HISS+SOC predicts that a (110) slab of monoclinic rubidium silanide (RbSiH3) (P21/m, #11) (14.0 Å thick film) has a valence band maximum below the vacuum level of 4.8 eV.
r²SCAN gives a (010) slab of monoclinic ScWN3 (P21/m, #11) (3.5 Å thick film) a valence band maximum below the vacuum level of 4.5 eV.
HSE gives a (001) slab of monoclinic BaH4O2Br2 (C2/c, #15) (3.8 Å thick film) a valence band maximum below the vacuum level of 7.1 eV.
mBEEF predicts that a free-standing 2D crystal of monoclinic CuRuBr6 (C2/m, #12) (1L nanosheet) has a valence band maximum below the vacuum level of 6.8 eV.
r2SCAN+SOC predicts that a (110) slab of cubic Sr2OsH6 (Fm-3m, #225) (8.0 Å thick film) has a valence band maximum below the vacuum level of 3.7 eV.
HSE12 predicts that a slab model of the (110) surface of Cd2ZnSe3 (t_film ≈ 8 Å, surface ∥ parent {21-30}_hex, S replacing the outermost Se) has a valence band maximum below the vacuum level of 6.7 eV.
GAM gives a free-standing 2D crystal of Sn2PtS6 a valence band maximum below the vacuum level of 6.5 eV.
HSE predicts that a tin dopant on a gallium site (SnGa) in a sheet of GaAlSe3 (on 1 of 6 sublattice sites) has a valence band maximum below the vacuum level of 6.2 eV.
HSE06+D3(BJ) gives a sheet of Pt4S5Te3 (Pm) (2 layers) (remark: doubtful) a valence band maximum below the vacuum level of 4.4 eV.
AM05 gives a (100) slab of matlockite-type BaFI (6.9 Å thick film) a valence band maximum below the vacuum level of 4.5 eV.
LDA gives the (11-20) surface of In2Ga3AsSb4 (R3m) (8.8 Å film) a valence band maximum below the vacuum level of 4.8 eV.
r2SCAN+D4 predicts that a (010) slab of monoclinic InGa4AlSb6 (Cm, #8) (6.5 Å thick film) has a valence band maximum below the vacuum level of 5.2 eV.
r²SCAN predicts that a free-standing 2D crystal of Mo3S5Te (remark: doubtful) has a valence band maximum below the vacuum level of 5.4 eV.
When MoTe2 (P63/mmc) is measured, the ionisation energy is 4.9 eV ((0001) face, photoemission). LDA gives a sheet of MoTe2 (P63mc) (3 layers) (remark: doubtful) a valence band maximum below the vacuum level of 5.0 eV.
r²SCAN predicts that the (11-20) surface of PbGeTeO6 (P312) (7.7 Å film) has a valence band maximum below the vacuum level of 7.4 eV.
BEEF-vdW predicts that a (010) slab of orthorhombic ordered Pt3Ge1.5Si0.5 (Amm2, #38) (3.5 Å thick film) has a valence band maximum below the vacuum level of 5.1 eV.
HISS gives a neutral nickel-on-platinum antisite defect (NiPt) in a sheet of Pt3NiO8 (36 atoms/cell) a valence band maximum below the vacuum level of 9.4 eV.
GGA-PBEsol predicts that the (100) surface of CsGaBr4 (Pnma) (18.2 Å film) has a valence band maximum below the vacuum level of 6.6 eV.
HSE predicts that a (010) slab of orthorhombic sodium peroxide (NaO) (Immm, #71) (9.7 Å thick film) has a valence band maximum below the vacuum level of 4.7 eV.
r²SCAN gives a (010) slab of monoclinic La2YScO6 (P21/c, #14) (8.9 Å thick film) a valence band maximum below the vacuum level of 5.6 eV.
HISS gives a free-standing 2D crystal of monoclinic SnSSe (C2/c, #15) (1L nanosheet) a valence band maximum below the vacuum level of 7.2 eV.
Experimentally, CdS (P63mc) has an ionisation energy of 7.21 eV. LDA predicts that the (11-20) surface of CdS (R3m) (6.2 Å film) has a valence band maximum below the vacuum level of 6.1 eV.
vdW-DF2 predicts that the (010) surface of AuSnSbTe3 (P21/m) (6.4 Å film) has a valence band maximum below the vacuum level of 4.9 eV.
HSE12s predicts that a (110) slab of cubic Ra2TlTaO6 (Fm-3m, #225) (12.0 Å thick film) has a valence band maximum below the vacuum level of 6.6 eV.
AM05 gives a (100) slab of tetragonal PbSn4S5 (I4, #79) (13.7 Å thick film) a valence band maximum below the vacuum level of 4.2 eV.
HISS gives the (111) surface of MoO2 (Fm-3m) (8.5 Å film) a valence band maximum below the vacuum level of 7.0 eV.
LAK gives a (010) slab of monoclinic Mg3S2Se (Cc, #9) (12.2 Å thick film) a valence band maximum below the vacuum level of 6.6 eV.
AM05 gives a (11-20) slab of rhombohedral ordered Mg0.2Hg0.4Zn0.4Te (R3m, #160) (8.9 Å thick film) a valence band maximum below the vacuum level of 5.2 eV.
HSE12 gives a (11-20) slab of rhombohedral ordered Mg0.25Cd0.25Hg0.5Te (R3m, #160) (9.2 Å thick film) a valence band maximum below the vacuum level of 5.8 eV.
HISS gives a (010) slab of orthorhombic TlCdBr3 (Pnma, #62) (4.1 Å thick film) a valence band maximum below the vacuum level of 7.6 eV.
r²SCAN gives the (110) surface of Pb4SSe2Te (P4/mmm) (12.3 Å film) a valence band maximum below the vacuum level of 4.4 eV.
GGA-PBEsol gives a selenium dopant on a bromine site (SeBr) in a sheet of scandium bromide (ScBr3) (16.7% Se-doped) (remark: doubtful) a valence band maximum below the vacuum level of 6.6 eV.